{"compound": "NbMoN", "space_group": "P4/nmm", "system": "neutral Mo vacancy, 24-atom cell", "method": "mBEEF", "electronic density of states near the Fermi level (within about 0.4 eV) [states/eV per atom]": 0.425}
{"compound": "Ga₄Zn₂Ta", "space_group": "I4/mmm", "system": "lead substitutional on gallium (PbGa), 1 in 16", "method": "WC", "electronic density of states near the Fermi level (within about 0.4 eV) [states/eV per atom]": 0.380}
{"compound": "GaIn₄Ag₃Ba₂", "space_group": "P4̄m2", "system": "neutral barium vacancy (VBa), 30-atom cell, from the pure elements", "method": "N12", "remark": "doubtful: it includes the strain energy of another functional's geometry", "ΔE_f [eV]": 3.0}
{"compound": "Sc5Si2Te2", "space_group": "Cmce", "system": "(110) surface, 12.9 Å film", "method": "DFT-r2SCAN", "average nearest-neighbour interatomic distance [angstrom]": 2.751, "extent of the slab's atomic coordinates along the surface normal [angstrom]": 12.51, "minimum distance between any two atoms [angstrom]": 2.604}
{"compound": "AlScRb₂F₄Cl₄", "space_group": "I4/mmm", "method": "HSE03", "mixing enthalpy with respect to P4/mmm RbScF₂Cl₂ and P4/mmm RbAlF₂Cl₂ [meV/atom]": -13.93}
{"compound": "Rh₃Ir₃Mo₂", "space_group": "P6̄m2", "system": "copper substitutional on iridium (CuIr), 1 in 9", "method": "DFT-PBEsol", "substitutional energy [eV]": 1.1}
{"compound": "InAlAsSb", "space_group": "Pmn21", "system": "neutral As-on-Al antisite, 32-atom cell, from the pure elements", "method": "DFT-HSE06", "remark": "doubtful: it includes the strain energy of another functional's geometry", "ΔE_f [eV]": 2.1}
{"compound": "Co₄ZrHf₂Si₄", "space_group": "Immm", "method": "DFT-r2SCAN", "electronic density of states near the Fermi level (within about 0.4 eV) [states/eV per atom]": 0.619, "mixing enthalpy with respect to Immm Hf₃Co₄Si₄ and Immm Zr₃Co₄Si₄ [meV/atom]": -16.26}